Simulation summary

| Formula | Symmetry | System | Functional | Result |
|---|---|---|---|---|
| NaRaP | #194 | - | r²SCAN+rVV10 | total magnetic moment per atom 0.00 μ_B/atom |
| LaRuH4 | #63 | - | r²SCAN+rVV10 | average volume per atom 10.2 A^3/atom |
| BaBeGeO4 | #143 | - | DFT-r2SCAN | K0 55 GPa |
| Sr4Cu4Cd | #164 | - | DFT-r2SCAN | crystallographic density Dx 4.47 g/cm^3; E_compound − E_competing phases 50 meV atom⁻¹; E_coh 2.73 eV per atom; density of states at the Fermi energy 0.57 per eV per atom |
| Sn3Bi2Sb6 | #166 | - | r²SCAN+rVV10 | ΔHf 0.01 eV per atom |
| SbS3F5 | #1 | - | DFT-HSE06 | calculated band gap Eg 0.89 eV |
| CaMg4Rh6Sb6 | #229 | - | DFT-r2SCAN | calculated band gap Eg 0.00 eV |
| lead monoiodide | #164 | - | rev-vdW-DF2 | average volume per atom 38.1 A^3/atom |
| SrAlSi3 | I4mm | - | DFT-PBEsol | G 23 GPa; modulus of elasticity in tension 62 GPa |
| Li2CrO3 | #70 | - | derived from harmonic phonons (r²SCAN+U, with PBEsol+U's Born charges) | r2SCAN+U lattice heat capacity per unit volume at 298 K in the harmonic approximation 3.62 MJ/(m³·K) |
| Rb3Ag3Sn14Sb6 | Pm-3 | element: Rb | r²SCAN+rVV10, harmonic | 1D u_rms(Rb) at 298 K (r2SCAN+rVV10) 0.249 angstrom |
| Li2TlAlS4 | #82 | - | DFT-HSE06 | ΔHf -1.07 eV per atom |
| ThZnGa | #187 | - | linear response in PBEsol | dimensionless e-ph coupling constant 0.73 |
| Li4H3 | R-3m | - | rev-vdW-DF2 | total magnetic moment per atom 0.00 μ_B/atom |
| Li3ClF6 | #8 | - | DFT-HSE06 | calculated band gap Eg 5.74 eV |
| delafossite AuAlO2 | #166 | - | DFT-r2SCAN | m*_DOS,e 0.73 m_e; m*e along the lightest axis 0.29 m_e; largest principal value of the conduction-band effective mass tensor 1.23 m_e; energy separation to the next conduction band at the CBM 4.37 eV; DOS effective mass md* for holes 2.77 m_e; hole effective mass in the lightest direction 0.42 m_e |